K2(H2SO4)(HSO4)2 (Fdd2) / r²SCAN+rVV10 / E_form -1.53 eV atom⁻¹
cubic CsCoO2 (Fd-3m) / r²SCAN+rVV10 / E_form -1.44 eV atom⁻¹
cubic Cu2TiAl (Fm-3m) / PBE / E_form -0.31 eV atom⁻¹
tetragonal TiMn4ZnGa2 (I4_1/amd) / r2SCAN / E_form -0.25 eV atom⁻¹
rock-salt calcia / r2SCAN / E_form -3.22 eV atom⁻¹; vs observed: formation enthalpy -635.09 kJ/mol
monoclinic dilead oxide sulfate (C2/m) / PBE / E_form -1.38 eV atom⁻¹; vs observed: formation enthalpy -1182 kJ/mol (lanarkite, 298 K)
tetragonal Pt2CoGa (I4/mmm) / r2SCAN / E_form -0.44 eV atom⁻¹
monoclinic Na2NiTiO4 (P2/m) / r2SCAN / E_form -2.27 eV atom⁻¹
tetragonal SrCu2PdO4 (P4/mmm) / r2SCAN / E_form -1.22 eV atom⁻¹
monoclinic KLi2Be3P3 (C2/m) / r2SCAN / E_form -0.58 eV atom⁻¹
orthorhombic NaTlSeS2 (Cmc2_1) / r²SCAN+rVV10 / E_form -0.53 eV atom⁻¹
MnZnAs (P4/nmm) / r2SCAN / E_form -0.12 eV atom⁻¹
monoclinic Na2NiF5 (C2/c) / r²SCAN+U / E_form -2.50 eV atom⁻¹
rhombohedral RbGeF3 (R3m) / PBE / E_form -2.42 eV atom⁻¹
cubic Cs2BiGaBr6 (Fm-3m) / r2SCAN / E_form -1.32 eV atom⁻¹
CrMnAs (P4/nmm) / r2SCAN / E_form -0.30 eV atom⁻¹